1. alpha-gallium(III) nitride, Be on the Ga site adjacent to In on the Ga site, charge state -1: r²SCAN (remark: such values missed their lab check, which had only other elements) initial-state Ga 2p core-level binding energy shift relative to the pristine crystal for an atom 2.8 Å from the defect center -0.47 eV, initial-state chemical shift of the Ga 2p binding energy with respect to the defect-free host, averaged over 2 atoms located 3.5 Å from the center of the defect -0.43 eV, initial-state chemical shift of the Ga 2p binding energy with respect to the defect-free host, averaged over 4 atoms located 4.1 Å from the center of the defect -0.42 eV, initial-state Ga 2p core-level binding energy shift relative to the pristine crystal for an atom 4.7 Å from the defect center -0.44 eV
2. amorphous In-Zn oxide (In:Zn = 1:3), In atom (with a share of the trapped electrons; neighbours O at 2.12, 2.18, 2.28 and 2.30 Å; nearest metal Zn at 2.86 Å; 1.71 Å from the defect) at an O vacancy with one H 2.4 Å away (charge -1; as H on metal; the missing O was bonded to 1 In and 3 Zn; the metals nearest to the vacant site are In at 1.7 Å, Zn at 1.8 Å, Zn at 2.0 Å, Zn at 2.3 Å and In at 3.3 Å): r²SCAN (remark: such values missed their lab check, which had only other elements; a learned potential made the glass; it may ionize in a larger cell; metals trap two of the electrons, and in HSE06 such forms are almost never as stable as charge +1) ¹¹⁵In C_Q -250 MHz, asymmetry parameter η of the electric field gradient tensor 0.89
3. a-InGaZnO4 (low density, 4.75 g/cc), Zn atom (bonded to 4 O; 2.98 Å from the defect) at an O vacancy (charge +2; the missing O was bonded to 1 In, 1 Ga and 2 Zn; nearest metals Zn at 1.9 Å, Ga at 2.2 Å, In at 2.6 Å, Zn at 2.7 Å and Zn at 3.0 Å): r²SCAN (remark: such values missed their lab check; a learned potential made the glass; includes a lasting rearrangement of the glass) ⁶⁷Zn quadrupolar coupling constant C_Q 33.5 MHz, asymmetry parameter η of the electric field gradient tensor 0.21
4. wurtzite Al0.67Sc0.33N(0001) film sandwiched between Ti-terminated TiN(111) electrodes under short-circuit conditions, 8 cation planes thick, ordered alloy with zigzag chains of the rarer cation, rock-salt TiN strained to fit the film, abrupt single-domain model, with 1 N removed and 1 O added for each outermost cation at its top interface, polarized away from the top interface, at the interface that the polarization points toward: r²SCAN+rVV10 (remark: not checked against measurements; the electrode is strained by up to 5.6%) height of the first electrode layer above the film's outermost cations 2.61 Å, Δz_buckling (first electrode layer) 0.22 Å, Bader charge per unit area of the electrode half nearer the interface -0.07 e/nm², average Bader charge of the film's outermost N atoms -2.23 e, z(outermost N) − z(outermost cations) in the film (z pointing outward) -0.51 Å
5. the gas-phase protolysis MoH2Cp2 + H2O2 → MoH(OOH)Cp2 + H2: ωB97M-V//ωB97X-D3(BJ) (remark: this method missed its lab check on activation energies) activation enthalpy at 298 K relative to the separated reactants on the singlet surface 198.5 kJ mol⁻¹
6. V_O + 2F defect close to the Al2O3/GaN(0001) interface, depth 1.1 Å in a-Al2O3 from interface 2 with the N face (000-1) of GaN: r²SCAN (remark: one site in one model; a nearby site is lower; a lower state of another sort isn't counted; a lower structure may be missing; not checked against measurements) binding energy (positive if bound) relative to 2 separate atoms of interstitial F 5.2 Å into the amorphous Al2O3 (Fermi level at the VBM of GaN) 3.60 eV
7. IrAl3 (P6_3/mmc), Al_Ir–V_Ir defect complex: r²SCAN (remark: not checked against measurements; its lowest form is Al vacancy plus 2 × Al on Ir's site; a lower path may exist; may depend on the cell's size; may not be converged with the cell's size; the crystal distorts easily, so it may depend on the cell) activation volume of migration in the basal plane -5.7 Å^3, magnitude of the imaginary frequency at the saddle point for basal-plane migration 1.6 THz
8. rock-salt magnesia, B on the O site, charge state 0, 3 unpaired spins, defect concentration 1e20 cm⁻³: PBEsol (partly with r²SCAN force constants) + T-matrix and Boltzmann transport (remark: the same calculation in r2SCAN missed its lab check; leaves out scattering by the defect's spin or reorientation) average defect scattering rate of 2 THz phonons from mass contrast alone 0.0040 ns⁻¹, average defect scattering rate of 3 THz phonons from mass contrast alone 0.019 ns⁻¹, average defect scattering rate of 4 THz phonons from mass contrast alone 0.056 ns⁻¹, average defect scattering rate of 6 THz phonons from mass contrast alone 0.22 ns⁻¹, average defect scattering rate of 8 THz phonons from mass contrast alone 0.32 ns⁻¹, average defect scattering rate of 12 THz phonons from mass contrast alone 12 ns⁻¹
9. near-interface oxygen vacancy in the Al2O3/In-terminated InP(001) stack, 4.6 Å into the amorphous Al2O3 from interface 1, the upper cation-terminated (001) face of InP against Al2O3, at a site bonded to 3 Al: r²SCAN (remark: one site in one model; one charge is only metastable; a charge may be bound only by the small cell; a lower structure may be missing; the same calculation in HSE06 missed its lab check) +2/0 trap level above the InP valence band edge 2.34 eV
10. reaction CN* → C* + N* on Sc/Si-terminated ScSi(010) (axes c < a < b): harmonic transition-state theory on r²SCAN+rVV10//rev-vdW-DF2 (remark: the same calculation in rev-vdW-DF2 missed its lab check on barriers) decadic logarithm of the forward rate coefficient in s⁻¹ at 200 °C -9.2, decadic logarithm of the forward rate coefficient in s⁻¹ at 300 °C -5.5, decadic logarithm of the forward rate coefficient in s⁻¹ at 400 °C -2.9
11. Ga vacancy near the Si3N4/Al0.25Ga0.75N interface, polar faces, 5.8 Å into the Al0.25Ga0.75N from interface 1, the metal face, (0001), of Al0.25Ga0.75N against Si3N4, site bonded to 4 N: HSE06 (remark: one site in one model; the defect moves or rebonds away from this site; this method missed its lab check; includes rebonding) vertical transition level relative to the valence band maximum of Al0.25Ga0.75N, q = +3 → +2 2.29 eV, relaxation energy after the vertical transition from charge +3 to +2 1.09 eV, vertical transition level relative to the valence band maximum of Al0.25Ga0.75N, q = +2 → +3 0.25 eV, relaxation energy after the vertical transition from charge +2 to +3 0.95 eV, mass-weighted displacement ΔQ between charge states +3 and +2 4.1 amu^½ Å
12. gas-phase dissociation PtHMe(cod)⁺ → PtMe(cod) + H⁺, cod: 1,5-cyclooctadiene: ωB97M-V//ωB97X-D3(BJ) (remark: not checked against measurements) fragmentation energy at 0 K 9.16 eV
13. amorphous oxide with a metal composition of In:Ga:Zn = 1:4:1, O atom (bonded to 1 In, 1 Ga and 1 Zn; 2.91 Å from the defect) at an O vacancy holding one H (charge -1; as H on metal; the missing O was bonded to 3 Ga; nearest metals Ga at 1.7 Å, Ga at 1.7 Å, Ga at 1.7 Å, Ga at 3.5 Å and Ga at 3.7 Å): LAK on r²SCAN geometries (remark: such values missed their lab check; a learned potential made the glass; metals trap two of the electrons, and in HSE06 such forms are almost never as stable as charge +1; the sign means little, as η is near 1) nuclear quadrupole coupling constant C_Q of ¹⁷O -4.36 MHz
14. Ti (titanium) (P6_3/mmc), Zr replacing Ti at the peak of the γ-surface path for a 1/3[-12-10] displacement on (10-10): RPBE on r²SCAN geometries (remark: not checked against measurements) segregation energy at the site closest to the fault plane (negative = bound) -0.224 eV
15. orthorhombic (Pca2_1) Hf0.5Zr0.5O2(001) ferroelectric capacitor with O-terminated IrO2(100) electrodes at zero bias, 8 cation planes thick, ordered alloy, rutile IrO2 strained to fit the film, abrupt single-domain model, polarization counted from cubic fluorite, with 1 O added for each outermost cation at its top interface, polarized away from the top interface: r²SCAN+rVV10 (remark: the same calculation in HSE06 missed its lab check; the film became distorted at an interface) φ_Bn at the interface where P points from the electrode into the film 3.88 eV, electron barrier height for polarization directed toward the interface 1.84 eV, hole barrier Φ_h at the interface with negative bound polarization charge 0.75 eV, Φ_p (P pointing toward the interface) 2.79 eV
16. the reaction Rh(C2H4)2* → Rh(C2H4)* + C2H4* on Al/Rh-terminated RhAl(110) precovered with 11.9 Al per nm², 1.01 nm² cell: r²SCAN+rVV10//rev-vdW-DF2 (remark: this method puts whole depositions too far uphill) energy change of the surface reaction, each species adsorbed on its own -1.29 eV